A surface Cu atom (bonded to 9 Cu, and to Ge of the adsorbate; level with the adsorbate-free surface's top heavy atom) beside the adsorbed product of the step GeH4 → GeH3* + H* on bare Cu(111) (coverage 1.14 per nm²) was studied in r2SCAN+rVV10 (remark: the product may have lower forms), where its smallest bonded Cu–Cu distance equals 2.50 Å, its length of the longest copper–copper bond equals 2.60 Å and its d(Cu–Ge_ads) equals 2.42 Å.
Within PBEsol on HSE06 geometries, the Sc–Si complex (ScHf–SiHf) in m-hafnium(IV) oxide (charge -2, spin 1/2, about C1 symmetry, nucleus: Sc with 7 O at 2.05 to 2.31 Å, part of the defect, 2.88 Å from the atom with the most spin) is found to have an integrated spin magnetization in the atom's Voronoi volume of 0.003 electrons.
Within RPBE//rev-vdW-DF2, the reaction Ru(dmbd)(CO)3* → Ru(CO)3* + dmbd* on Al-terminated RuAl(100) precovered with 1.2 dmbd per nm² (1.61 nm² cell, dmbd: 2,3-dimethylbutadiene) (remark: the reactant is unbound in this method, so this means little) is found to have an ETS − EIS, with the adsorbed reactant as initial state of 0.62 eV.
Within r2SCAN + T-matrix and Boltzmann transport, substitutional Br on the O site (BrO) in β-gallium sesquioxide (C2/m) (threefold (two octahedral Ga neighbors) O site, charge +1, no free-carrier scattering, 1e20 defects/cm³, averaged over directions) (remark: this method missed its lab check on dopants that give free carriers; the defect's scattering is probably a little low) is found to have a κL (300 K, boundary MFP 20 nm) of 5.24 W m⁻¹ K⁻¹, a κL (300 K, boundary MFP 100 nm) of 8.16 W m⁻¹ K⁻¹ and a κL (300 K, boundary MFP 1000 nm) of 12.3 W m⁻¹ K⁻¹.
a shorted capacitor of tetragonal (P4mm) PbZr0.5Ti0.5O3 (001) between Ni-ended NiAl(001) electrodes (16 cation planes thick, ending in (Zr,Ti)O2 below and PbO above, ordered alloy, CsCl-type NiAl strained to fit the film, abrupt single-domain model, polarized toward the top interface) was studied in r2SCAN+rVV10 (remark: the same calculation in HSE06 missed its lab check), where its Φn (P pointing away from the interface) equals 1.39 eV, its EC − EF at the interface that the polarisation points towards equals 0.73 eV, its hole Schottky barrier height with polarization pointing away from the interface equals 1.42 eV and its p-type Schottky barrier with polarisation pointing towards the interface equals 2.09 eV.
Within PBEsol, Ni (Fm-3m) (in shear on (111) along [1-10], other stresses relaxed) (remark: this method missed its lab check) is found to have an ideal shear strength (ISS) taken as the first peak in true stress of 7.22 GPa and a normalized ideal shear strength τ_max/G of 0.086.
Within LDA on rescaled PBEsol geometries, a kink in the A step (close-packed, with a square microfacet) on the (111) surface of Rh (Fm-3m) (unreconstructed, from the vicinal (659) surface with kinks 9.3 Å apart and terraces 8.8 Å wide) (remark: the same calculation in r2SCAN+rVV10 missed its lab check; not converged with the slab's thickness or the k-mesh) is found to have a formation energy per kink of 240 meV, an estimated mean separation of thermally excited kinks (25 °C, independent-kink approximation) of 1500 nm, an estimated mean separation of thermally excited kinks (200 °C, independent-kink approximation) of 49 nm and an estimated mean separation of thermally excited kinks (400 °C, independent-kink approximation) of 8.7 nm.
Within r2SCAN+rVV10, the reaction Ge-S + HCl → Ge-Cl + H-S of one molecule with one Ge-S bond in vitreous GeS₂ (at one 2.21 Å bond picked as typical, with the attacked Ge bonded to 4 S, and the leaving S to 2 Ge at an angle of 98° to the bond, at the transition state) (remark: a learned potential made the glass; leaves out any barrier to the bond's final parting) is found to have a net atomic charge on the attacked Ge (Bader) of 1.36 e, a Bader charge of the leaving sulfur of -0.52 e, a Bader charge on the Cl atom of the molecule of -0.60 e and an AIM charge on the hydrogen atom being transferred of 0.27 e.